Calculated properties

With one-shot HSE06 on r2SCAN+rVV10 orbitals and geometries, we obtain for a free-standing (-111) film of 6 cation layers cut from monoclinic (P21/c) Hf0.5Zr0.5O2 (Hf and Zr in alternate planes, bare, doped with 2 N for O and 1 O vacancy per 44 Å² cell, dopants in the middle layers) (remark: not checked against measurements) an energy to dissolve nitrogen, consuming NH3 and producing H2O of 2.990 eV per N.

With r2SCAN on r2SCAN+rVV10 geometries, we obtain for a free-standing (-111) film of 6 cation layers cut from monoclinic (P21/c) ZrO2 (bare, doped with 2 N for O and 1 O vacancy per 44 Å² cell, dopants in the second cation layer) (remark: not checked against measurements) an energy to dissolve nitrogen, consuming NH3 and producing H2O of 3.049 eV per N and a dopant-induced shift in the vacuum-level step ΔE_vac (dopant side minus far side) of 0.29 eV.

Calculations on an isolated slab with 6 metal-atom layers built from bulk P21/c HfO2 in the (-111) orientation (bare, doped with 2 N for O and 1 O vacancy per 44 Å² cell, dopants in the middle layers) with one-shot HSE06 on r2SCAN+rVV10 orbitals and geometries (remark: not checked against measurements) yield an energy to dissolve nitrogen, consuming NH3 and producing H2O of 3.050 eV per N.